TiSiO4 [P2] was studied in MACE-MPA-0+D3(BJ) (machine-learned potential), where its Hill shear modulus equals 21.36 GPa and its E_Hill equals 50.38 GPa. ordered Si0.375Ge0.625 [P-43m] was studied in GFN1-xTB (tight binding), where its Hill shear modulus equals 37.82 GPa, its E_Hill equals 96.95 GPa, its enthalpy of mixing ΔH_mix with respect to pure Fd-3m silicon and Fd-3m germanium equals -46.91 meV per atom, its VRH Poisson's ratio equals 0.282, its H_V (empirical estimate) equals 5.711 GPa and its polycrystalline P-wave velocity equals 5.603 km/s. ordered Mg0.5Zn0.5O [Cmmm] was studied in LDA, where its Hill shear modulus equals 28.80 GPa and its E_Hill equals 80.44 GPa. Within EAM (force field), W14TaMo [I-42m] is found to have a Hill shear modulus of 130.2 GPa, an E_Hill of 335.5 GPa, a Γ-point frequency of the computational cell's topmost phonon branch of 305.9 1/cm and an energy of mixing ΔE_mix (reference states: W7Mo and W7Ta, both in space group P-4m2) of -0.214 meV per atom. ordered Sn0.5Ge0.5O2 [P21/c] was studied in MACE-MPA-0 (machine-learned potential), where its Hill shear modulus equals 109.0 GPa, its E_Hill equals 280.7 GPa, its VRH Poisson's ratio equals 0.287, its polycrystalline P-wave velocity equals 7.253 km/s, its transverse wave speed c_T in a polycrystalline solid equals 3.964 km/s and its Debye characteristic temperature from elastic data equals 607.2 K. Within SevenNet-0 (machine-learned potential), Al2Ga4P3As3 [Cm] is found to have a Hill shear modulus of 30.96 GPa, an E_Hill of 81.13 GPa, a Γ-point frequency of the computational cell's topmost phonon branch of 381.3 1/cm, an energy of mixing ΔE_mix (reference states: Ga2PAs and Al2PAs, both in space group P3m1) of -6.454 meV per atom, a VRH Poisson's ratio of 0.310 and a H_V (empirical estimate) of 4.675 GPa. MoW2O9 [Cmmm] was studied in PBEsol, where its Hill shear modulus equals 113.8 GPa, its E_Hill equals 282.2 GPa and its Γ-point frequency of the computational cell's topmost phonon branch equals 960.4 1/cm. Y2ScIn3N6 [Pm] was studied in PET-MAD-S 1.6 (machine-learned potential), where its Hill shear modulus equals 59.82 GPa, its E_Hill equals 157.1 GPa, its Γ-point frequency of the computational cell's topmost phonon branch equals 573.5 1/cm and its energy of mixing ΔE_mix (reference states: YSc2N3 and YIn2N3, both in space group Cmcm) equals 2.105 meV per atom. Hf5C2N3 [C2/m] was studied in PET-OMat-S (machine-learned potential), where its Hill shear modulus equals 161.3 GPa and its E_Hill equals 397.2 GPa. YSc5N6 [C2/m] was studied in PET-OMAD-S (machine-learned potential), where its Hill shear modulus equals 151.5 GPa and its E_Hill equals 360.0 GPa. Within PET-OMat-S (machine-learned potential), YInGa3Al3N8 [Pm] is found to have a Hill shear modulus of 75.67 GPa, an E_Hill of 195.0 GPa, a Γ-point frequency of the computational cell's topmost phonon branch of 718.1 1/cm and an energy of mixing ΔE_mix (reference states: In2Ga3Al3N8 and Y2Ga3Al3N8, both in space group Pm) of 1.712 meV per atom. TiMoCu2 [Pmn21] was studied in MACE-MPA-0 (machine-learned potential), where its Hill shear modulus equals 32.83 GPa and its E_Hill equals 91.93 GPa. Within PBE, ScAlO3 (scandium aluminate) [R32] is found to have a Hill shear modulus of 100.3 GPa, an E_Hill of 257.5 GPa, a C11 of 358.0 GPa and a C12 of 151.0 GPa. Experiment gives ScAlO3 (perovskite, Pnma) a shear modulus of 140 GPa (isotropic aggregate). Within PBEsol, Sc4Au4SnGe3 [P-43m] is found to have a Hill shear modulus of 46.14 GPa, an E_Hill of 120.9 GPa, a Γ-point frequency of the computational cell's topmost phonon branch of 255.4 1/cm, an energy of mixing ΔE_mix (reference states: ScAuSn and ScAuGe, both in space group F-43m) of 10.59 meV per atom, a VRH Poisson's ratio of 0.310 and a polycrystalline P-wave velocity of 4.355 km/s. Within MACE-MPA-0 (machine-learned potential), Li2GaAlO4 [C2/m] is found to have a Hill shear modulus of 91.56 GPa and an E_Hill of 226.9 GPa. CsSnICl2 [P4/mmm] was studied in PBEsol, where its Hill shear modulus equals 9.49 GPa, its E_Hill equals 25.03 GPa, its Γ-point frequency of the computational cell's topmost phonon branch equals 82.15 1/cm, its VRH Poisson's ratio equals 0.319, its polycrystalline P-wave velocity equals 3.014 km/s and its transverse wave speed c_T in a polycrystalline solid equals 1.556 km/s.